{"formula": "a-InGaZnO4 (cooling rate 3 K/ps)", "case": "Zn atom (neighbours O at 1.96, 2.02 and 2.03 Å; H at 1.61 Å; nearest metal Zn at 2.65 Å; 1.61 Å from the defect) at an O vacancy holding one H (charge -1; as H on metal; the missing O was bonded to 2 In, 1 Ga and 1 Zn; nearest metals In at 1.3 Å, In at 2.1 Å, Ga at 2.3 Å, Zn at 2.7 Å and Ga at 3.4 Å)", "xc": "HSE06 on r2SCAN geometries", "remark": "such values missed their lab check; a learned potential made the glass; metals trap two of the electrons, and in HSE06 such forms are almost never as stable as charge +1", "quadrupole coupling C_Q of ⁶⁷Zn [MHz]": -14.9, "field-gradient asymmetry η": 0.22}
{"formula": "α-quartz silica", "sg": "P3221", "case": "Pt interstitial, charge 0", "xc": "r²SCAN", "Bader charge of Si (mean over 2 atoms 3.0 Å from the defect's centre) [e]": 3.23, "Bader charge of O (one atom 3.2 Å from the defect's centre) [e]": -1.62, "Bader charge of Si (one atom 3.3 Å from the defect's centre) [e]": 3.23, "Bader charge of O (one atom 3.3 Å from the defect's centre) [e]": -1.60, "Bader charge of O (mean over 2 atoms 3.4 Å from the defect's centre) [e]": -1.62, "Bader charge of O (one atom 3.6 Å from the defect's centre) [e]": -1.61}